BaMnAl3 [#221] | HSE06 hybrid DFT | bulk modulus 76 GPa
RhPoBr [C2/m] | optB88-vdW | bulk modulus 33 GPa